Simulation summary

DFT-r2SCAN gives tetragonal Sr2Pt4ZnSb3 (No. 115) a wavelength of the dip in reflectivity of 410 nm and a reflectivity at the dip of 34 %.

DFT-r2SCAN gives tetragonal Y5Ir4Cu (No. 123) a wavelength of the dip in reflectivity of 410 nm and a reflectivity at the dip of 32 %.

DFT-r2SCAN gives hexagonal Ti3Co2Zn3 (No. 189) a wavelength of the dip in reflectivity of 460 nm and a reflectivity at the dip of 51 %.

DFT-r2SCAN gives SrCaAu4In2 (R-3m) a wavelength of the dip in reflectivity of 410 nm and a reflectivity at the dip of 31 %.

DFT-r2SCAN predicts that LaPt2Ge2 (P4/nmm) has a wavelength of the dip in reflectivity of 530 nm and a reflectivity at the dip of 40 %.

DFT-r2SCAN predicts that tetragonal HfPt6Al (No. 123) has a wavelength of the dip in reflectivity of 520 nm and a reflectivity at the dip of 54 %.

r²SCAN+rVV10 predicts that cubic La3BiO (No. 221) has a wavelength of the dip in reflectivity of 520 nm and a reflectivity at the dip of 32 %.

DFT-r2SCAN gives orthorhombic LaAgAl2Si (No. 44) a wavelength of the dip in reflectivity of 610 nm and a reflectivity at the dip of 48 %.

DFT-r2SCAN predicts that monoclinic La4Ir2Cu (No. 12) has a wavelength of the dip in reflectivity of 460 nm and a reflectivity at the dip of 38 %.

r²SCAN+rVV10 gives hexagonal BaLaAu2Sb2 (No. 194) a wavelength of the dip in reflectivity of 610 nm and a reflectivity at the dip of 38 %.

DFT-r2SCAN predicts that orthorhombic CaAuCd (No. 62) has a wavelength of the dip in reflectivity of 630 nm and a reflectivity at the dip of 56 %.

DFT-r2SCAN predicts that YScPd4Sn2 (R-3m) has a wavelength of the dip in reflectivity of 440 nm and a reflectivity at the dip of 32 %.